Calculated properties

1L-WSe$_{2}$, one impact of a neutral 15 eV Ar atom, normal-incidence trajectory aimed 0.1 Å off the highest atom (Se), 0.10 Å from Se at the top and 1.81 Å from W at depth 1.7 Å below the top, slab at 0 K, at the moment the force on the projectile is greatest by RPBE on r2SCAN geometries (remark: not checked against measurements; one trajectory, not a mean) -> potential energy (relative to the slab at rest and the projectile far away) 10.77 eV
rearranged form of bare β-Si3N4(0001), one impact of a neutral 25 eV Ar atom, incident along the normal, aimed at a point 0.1 Å from the middle of the widest gap between the top atoms, on a line that passes 0.24 Å from N 1.7 Å below the top and 1.54 Å from Si 1.9 Å below the top, slab at 0 K, at the moment of the greatest force on the projectile by r2SCAN (remark: not checked against measurements; one trajectory, not a mean) -> potential energy (relative to the slab at rest and the projectile far away) 10.21 eV
rearranged form of amorphous SiO2 with F, one impact of a neutral 5 eV O atom, incident along the normal, on a line that passes 0.56 Å from F 1.4 Å below the top and 0.92 Å from Si 2.3 Å below the top, slab at 0 K, at the moment of the greatest force on the projectile by r2SCAN (remark: not checked against measurements; one trajectory, not a mean; a learned potential made the glass) -> potential energy (relative to the slab at rest and the projectile far away) 3.63 eV
monoclinic HfO$_{2}$($\bar{1}$11) after fluorination to a coverage of 18.3 F/nm², one impact of a neutral 25 eV Ar atom, incident at 30° from the normal, on a line that passes 1.02 Å from F 1.2 Å above the top and 1.97 Å from F 1.0 Å above the top, slab at 0 K, at the moment of the greatest force on the projectile by r2SCAN (remark: not checked against measurements; one trajectory, not a mean) -> potential energy (relative to the slab at rest and the projectile far away) 6.81 eV